Computed values

Crystal	Symmetry	Method	Cell volume per atom [Å^3/atom]
AlCTiW	P-6m2, No. 187	PBEsol	13.2